DFT results

| formula | symmetry | case | theory | remark | result |
|---|---|---|---|---|---|
| WMoSeTe$_3$ | No. 6 | (001) in-plane biaxial strain of +2% | PBE+D3(BJ) | - | volume 23.8 Å³/atom |
| TiO2(B) | C2/m | at 2 GPa | PBE | - | lowest optical phonon at the zone centre (negative if imaginary) 118.2 cm⁻¹ |
| Cu$_2$ZrP$_2$ | No. 164 | - | PET-OMAD-S (machine-learned potential) | - | volume 15.0 Å³/atom |
| PbSc$_2$Te$_4$ | No. 166 | - | rev-vdW-DF2 | - | electron effective mass 1.65 m_e |
| In$_4$PAs$_3$ | No. 24 | - | LDA | - | volume 27.1 Å³/atom |
| In$_2$PAs | No. 115 | - | GW (G₀W₀@PBE) | - | computed smallest direct gap 0.603 eV |
| Co2Al | P-3m1 | - | EAM (force field) | - | lowest optical phonon at the zone centre (negative if imaginary) 105.2 cm⁻¹ |
| Sr$_3$Ti$_2$ZrO$_9$ | No. 123 | - | MACE-MPA-0 (machine-learned potential) | - | volume 13.2 Å³/atom |
| orthorhombic CoVTe4 | Cmmm | - | PW91 | - | density of states within about 0.2 eV of the Fermi level 1.120 states/eV per atom |
| In$_2$NI | No. 160 | - | PBE+D3(BJ) | - | computed band gap 0.00 eV |
| BSb | F-43m | - | GW (G₀W₀@PBE) | - | computed band gap 1.13 eV |
| Sn3Ge5Si4 | P3m1 | - | PBEsol | - | volume 24.5 Å³/atom |
| Sc3Al2BN6 | P3m1 | - | PBE | - | lattice constant a 3.263 Å; lattice constant c 15.54 Å; density 3.289 g/cm³; mean distance to the nearest neighbour 1.880 Å |
| Ca$_2$LiGe | No. 216 | - | RPBE | - | density of states within about 0.2 eV of the Fermi level 0.642 states/eV per atom |
| α-germanium(IV) nitride | - | - | LDA | - | hole mass (harmonic mean over directions) 1.389 m_e |
| Sr$_2$ZrTiO$_6$ | No. 87 | - | MACE-MPA-0 (machine-learned potential) | without LO-TO splitting | highest zone-center phonon 781 cm-1 |